DFT results

Ti2Ru4RhAl3 in P4mm, tetragonal was studied in DFT (PBE), where its theoretical bandgap equals 0.00 eV.

Within DFT (PBE), MgO in Fm-3m, cubic (under biaxial strain of +3% in the (111) plane) is found to have a theoretical direct gap E_g,dir of 3.827 eV. When unstrained MgO (Fm-3m) is measured, the band gap is 7.8 eV (direct).

CdCl2 in R-3m, rhombohedral (under biaxial strain of +1.5% in the (0001) plane) was studied in PBE+D3(BJ), where its lattice parameter along the a axis equals 3.916 Å, its c equals 17.20 Å, its crystallographic density D_x equals 3.999 g cm⁻³, its average nearest-neighbor distance equals 2.666 Å, its shortest Cl nearest-neighbour distance equals 2.666 Å and its maximum first-shell Cl–neighbour separation r_max equals 2.666 Å. As measured, unstrained CdCl2 (hexagonal, R-3m) has a = 3.854, c = 17.46 Å and a density of 4.047 g/cm³ (298 K).

Within GFN1-xTB (tight binding), TaWMo2Se8 in Cm, monoclinic (+0.75% strain applied along the [010] axis) is found to have an electronic density of states near the Fermi level (within about 0.4 eV) of 0.306 states/eV per atom, a strain energy of 0.513 meV per atom and a uniaxial stress (tension positive) of 1.056 GPa.

Within MACE-MPA-0 (machine-learned potential), SrPdO2 in P4/mmm, tetragonal is found to have a mean atomic volume of 14.7 Å^3/atom.

Within DFT (PBEsol), V2Te3 in P-31c, trigonal is found to have an electronic density of states near the Fermi level (within about 0.4 eV) of 0.957 states/eV per atom, a spin polarization near E_F of 60.54 % and a maximum spin magnetic moment on a single atom of 1.886 Bohr magnetons.

Mn2OTe in P3m1, trigonal was studied in hybrid DFT (HSE06), where its net magnetization equals 2.34 μB/atom.

Within DFT (PBE), GaAlP2 in R3m, rhombohedral (ordered, space group R3m, 38% unlike pairs) is found to have a formation energy from the elements of -0.52 eV atom⁻¹.